{"formula": "V(110) on KMgF3(110) (cubic perovskite structure)", "xc": "r²SCAN+rVV10 with HSE06 band edges", "electron barrier [eV]": 2.81}
{"formula": "Pt on a Si(111) substrate", "observed": "Pt on Si: Schottky barrier for electrons = 0.9 eV (n-type, typical value), Schottky barrier for holes = 0.25 eV (p-type; thin platinum silicide layer forms at interface)", "xc": "r²SCAN with HSE06 band edges", "electron barrier [eV]": 0.665, "hole barrier [eV]": 0.454}
{"formula": "P21/c MoO2(10-1) on F-43m AlSb(110)", "xc": "r²SCAN+rVV10 with HSE06 band edges", "remark": "this method failed a lab check: a barrier's change between two metals on one substrate", "electron barrier [eV]": 0.956, "hole barrier [eV]": 0.598}
{"formula": "monolayer GeS on a TiN(110) electrode", "xc": "r²SCAN+rVV10 with HSE06 band edges", "remark": "the sheet didn't stay whole; this method failed a lab check: a barrier's change between two contacts, against spectra", "electron barrier [eV]": 1.41, "hole barrier [eV]": 0.990}
{"formula": "cubic TaN(100)/cubic C(111) interface", "xc": "r²SCAN+rVV10 with HSE06 band edges", "remark": "this method failed a lab check: a barrier's change between two metals on one substrate", "electron barrier [eV]": 4.78, "hole barrier [eV]": 0.529}
{"formula": "Pd(111) on ZrO2(−111) (baddeleyite structure)", "xc": "r²SCAN+rVV10 with HSE06 band edges", "electron barrier [eV]": 2.11}
{"formula": "polar orthorhombic hafnia-type ZrO2(210)–Ir(001) interface", "xc": "r²SCAN+rVV10 with HSE06 band edges", "electron barrier [eV]": 2.73}
{"formula": "HfC(100)/CaO(100) interface, fit 2", "xc": "r²SCAN+rVV10 with HSE06 band edges", "remark": "this method failed a lab check: a barrier's change between two metals on one substrate", "electron barrier [eV]": 2.78, "hole barrier [eV]": 2.54}
{"formula": "PdTe2(0001)/ScPdSb(110) interface", "xc": "r²SCAN+rVV10 with HSE06 band edges", "remark": "this method failed a lab check: a barrier's change between two metals on one substrate", "electron barrier [eV]": 0.515, "hole barrier [eV]": -0.115}
{"formula": "Ca(100)/CaSe(100) interface", "xc": "r²SCAN+rVV10 with HSE06 band edges", "remark": "this method failed a lab check: a barrier's change between two metals on one substrate", "electron barrier [eV]": 0.199, "hole barrier [eV]": 2.65}
{"formula": "TiGe2(111)/MgO(100) interface", "xc": "r²SCAN+rVV10 with HSE06 band edges", "remark": "this method failed a lab check: a barrier's change between two metals on one substrate", "electron barrier [eV]": 4.36, "hole barrier [eV]": 2.33}
{"formula": "Pm-3m CoGa(110) on Fm-3m CaS(100)", "xc": "r²SCAN+rVV10 with HSE06 band edges", "remark": "this method failed a lab check: a barrier's change between two metals on one substrate", "electron barrier [eV]": 0.744, "hole barrier [eV]": 2.65}
{"formula": "TiW(100) [bcc (100)]/Ba2SnO4(001) interface", "xc": "r²SCAN+rVV10 with HSE06 band edges", "remark": "this method failed a lab check: a barrier's change between two metals on one substrate", "electron barrier [eV]": 0.105, "hole barrier [eV]": 4.32}
{"formula": "Ag(100)/LuPO4(110) interface", "xc": "r²SCAN+rVV10 with HSE06 band edges", "remark": "this method failed a lab check: a barrier's change between two metals on one substrate", "electron barrier [eV]": 3.25, "hole barrier [eV]": 5.04}
{"formula": "Cmcm ZrSi2(010) on Fm-3m SrO(100), fit 2", "xc": "r²SCAN+rVV10 with HSE06 band edges", "remark": "this method failed a lab check: a barrier's change between two metals on one substrate", "electron barrier [eV]": 1.25, "hole barrier [eV]": 3.53}
{"formula": "P42/mnm IrO2(110) on C2/m In2Si2O7(010)", "xc": "r²SCAN+rVV10 with HSE06 band edges", "remark": "this method failed a lab check: a barrier's change between two metals on one substrate", "electron barrier [eV]": 2.55, "hole barrier [eV]": 2.23}